Computed values

Calculations on a (102̄)-oriented surface of Na₃BN₂ [P2₁/c] with r2SCAN meta-GGA yield a surface energy per unit area of 0.6 J m-2.
With r2SCAN meta-GGA, we obtain for a (112̄3)-oriented surface of ordered In₀.₈Ga₀.₂As [R3m] a surface energy per unit area of 0.7 J m-2.
Calculations on a (112)-oriented surface of SrNdScGeO₆ [Pc] with r2SCAN meta-GGA yield a surface energy per unit area of 1.3 J m-2.
Calculations on the (0001) surface of NbSi2N4 [P63/mmc] with r2SCAN meta-GGA yield a surface energy per unit area of 0.1 J m-2.